Calculated properties

Calculations on an In atom (neighbours O at 2.12, 2.12, 2.19 and 2.20 Å; H at 1.81 Å; nearest metal Zn at 3.21 Å; 1.81 Å from the defect) at an O vacancy holding two H (charge 0; as two H on metals; the missing O was bonded to 3 Ga; nearest metals Ga at 1.6 Å, Ga at 2.1 Å, Ga at 2.8 Å, Ga at 2.9 Å and Zn at 3.3 Å) in amorphous InGaZnO4 (cooled at 3 K/ps) with DFT (r2SCAN) (remark: such values missed their lab check, which had only other elements; a learned potential made the glass; includes a lasting rearrangement of the glass) yield a quadrupole coupling constant C_Q of ¹¹⁵In of 214 MHz and an electric-field-gradient (EFG) asymmetry η of 0.74.